* BaPd5As2 (Immm): DFT-r2SCAN mean atoms-in-molecules (AIM) charge on Ba 1.32 e, mean atoms-in-molecules (AIM) charge on Pd -0.21 e, mean atoms-in-molecules (AIM) charge on As -0.12 e
* FeRh4Ir (Pmmm): DFT-r2SCAN mean atoms-in-molecules (AIM) charge on Fe 0.66 e, mean atoms-in-molecules (AIM) charge on Rh -0.13 e, mean atoms-in-molecules (AIM) charge on Ir -0.14 e
* intermetallic TaRhPd (Cmcm): DFT-r2SCAN mean atoms-in-molecules (AIM) charge on Ta 1.51 e, mean atoms-in-molecules (AIM) charge on Rh -0.98 e, mean atoms-in-molecules (AIM) charge on Pd -0.53 e
* Hf2Ir3Sn2 (R3m): DFT-r2SCAN mean atoms-in-molecules (AIM) charge on Hf 1.80 e, mean atoms-in-molecules (AIM) charge on Ir -1.53 e, mean atoms-in-molecules (AIM) charge on Sn 0.50 e
* C10H12Br4Cl2CuN2O (P-1): r2SCAN+rVV10 mean atoms-in-molecules (AIM) charge on N -1.36 e, mean atoms-in-molecules (AIM) charge on H 0.29 e, mean atoms-in-molecules (AIM) charge on Cu 0.80 e, mean atoms-in-molecules (AIM) charge on C 0.24 e, mean atoms-in-molecules (AIM) charge on O -1.20 e, mean atoms-in-molecules (AIM) charge on Br -0.58 e
* Ni2Pd8Ag (C2/m): DFT-r2SCAN mean atoms-in-molecules (AIM) charge on Ni 0.41 e, mean atoms-in-molecules (AIM) charge on Pd -0.12 e, mean atoms-in-molecules (AIM) charge on Ag 0.13 e
* magnesium platinum germanide (Mg8Pt2Ge) (C2/m): DFT-r2SCAN mean atoms-in-molecules (AIM) charge on Mg 1.48 e, mean atoms-in-molecules (AIM) charge on Pt -4.39 e, mean atoms-in-molecules (AIM) charge on Ge -3.06 e
* Li2AgPaSe4 (P2/m): DFT-r2SCAN mean atoms-in-molecules (AIM) charge on Li 0.90 e, mean atoms-in-molecules (AIM) charge on Ag 0.40 e, mean atoms-in-molecules (AIM) charge on Pa 2.17 e, mean atoms-in-molecules (AIM) charge on Se -1.10 e
* Ag2VO2(AsO4) (P-1): DFT-r2SCAN mean atoms-in-molecules (AIM) charge on Ag 0.73 e, mean atoms-in-molecules (AIM) charge on V 2.29 e, mean atoms-in-molecules (AIM) charge on As 2.83 e, mean atoms-in-molecules (AIM) charge on O -1.10 e
* MgCs2Br3Cl (Immm): r2SCAN+rVV10 mean atoms-in-molecules (AIM) charge on Cs 0.85 e, mean atoms-in-molecules (AIM) charge on Mg 1.73 e, mean atoms-in-molecules (AIM) charge on Br -0.84 e, mean atoms-in-molecules (AIM) charge on Cl -0.89 e
* Ta2CSe2 (R-3m): r2SCAN+rVV10 mean atoms-in-molecules (AIM) charge on Ta 1.79 e, mean atoms-in-molecules (AIM) charge on C -2.04 e, mean atoms-in-molecules (AIM) charge on Se -0.77 e
* lanthanum palladium phosphide (LaPdP) (P63/mmc): DFT-r2SCAN mean atoms-in-molecules (AIM) charge on La 1.67 e, mean atoms-in-molecules (AIM) charge on Pd -0.60 e, mean atoms-in-molecules (AIM) charge on P -1.06 e
* manganese titanium molybdenum oxide (MnTiMoO6) (P42nm): r2SCAN+U mean atoms-in-molecules (AIM) charge on Mn 1.88 e, mean atoms-in-molecules (AIM) charge on Ti 2.42 e, mean atoms-in-molecules (AIM) charge on Mo 2.71 e, mean atoms-in-molecules (AIM) charge on O -1.17 e
* barium platinum germanide (BaPtGe) (P213): DFT-r2SCAN mean atoms-in-molecules (AIM) charge on Ba 1.29 e, mean atoms-in-molecules (AIM) charge on Pt -1.26 e, mean atoms-in-molecules (AIM) charge on Ge -0.03 e
* intermetallic Ca2Au2InAl3 (Cm): DFT-r2SCAN mean atoms-in-molecules (AIM) charge on Ca 1.37 e, mean atoms-in-molecules (AIM) charge on Au -2.65 e, mean atoms-in-molecules (AIM) charge on In -0.22 e, mean atoms-in-molecules (AIM) charge on Al 0.93 e
* rubidium copper cobalt oxide (Rb4CuCo2O7) (P-1): r2SCAN+U mean atoms-in-molecules (AIM) charge on Rb 0.86 e, mean atoms-in-molecules (AIM) charge on Cu 1.04 e, mean atoms-in-molecules (AIM) charge on Co 1.67 e, mean atoms-in-molecules (AIM) charge on O -1.12 e
* NaPdTeO6 (P-31c): DFT-r2SCAN mean atoms-in-molecules (AIM) charge on Na 0.90 e, mean atoms-in-molecules (AIM) charge on Pd 1.62 e, mean atoms-in-molecules (AIM) charge on Te 3.36 e, mean atoms-in-molecules (AIM) charge on O -0.98 e
* yttrium palladium selenide (Y5PdSe4) (C2/m): DFT-r2SCAN mean atoms-in-molecules (AIM) charge on Y 1.73 e, mean atoms-in-molecules (AIM) charge on Pd -2.30 e, mean atoms-in-molecules (AIM) charge on Se -1.59 e
* intermetallic Sr2Au2Al (C2/c): DFT-r2SCAN mean atoms-in-molecules (AIM) charge on Sr 1.34 e, mean atoms-in-molecules (AIM) charge on Au -1.72 e, mean atoms-in-molecules (AIM) charge on Al 0.76 e
* KSb5S8 (Pc): r2SCAN+rVV10 mean atoms-in-molecules (AIM) charge on K 0.84 e, mean atoms-in-molecules (AIM) charge on Sb 1.25 e, mean atoms-in-molecules (AIM) charge on S -0.89 e
* Ca2PtSn (P21/m): DFT-r2SCAN mean atoms-in-molecules (AIM) charge on Ca 1.38 e, mean atoms-in-molecules (AIM) charge on Pt -1.76 e, mean atoms-in-molecules (AIM) charge on Sn -1.00 e
* YScAg2 (P4/mmm): DFT-r2SCAN mean atoms-in-molecules (AIM) charge on Y 1.61 e, mean atoms-in-molecules (AIM) charge on Sc 1.52 e, mean atoms-in-molecules (AIM) charge on Ag -1.56 e
* lanthanum nickel phosphide (La2Ni4P3) (I-4m2): DFT-r2SCAN mean atoms-in-molecules (AIM) charge on La 1.54 e, mean atoms-in-molecules (AIM) charge on Ni -0.09 e, mean atoms-in-molecules (AIM) charge on P -0.90 e
* strontium lead cadmium oxide (SrPbCdO4) (P2/m): DFT-r2SCAN mean atoms-in-molecules (AIM) charge on Sr 1.59 e, mean atoms-in-molecules (AIM) charge on Pb 2.05 e, mean atoms-in-molecules (AIM) charge on Cd 1.29 e, mean atoms-in-molecules (AIM) charge on O -1.23 e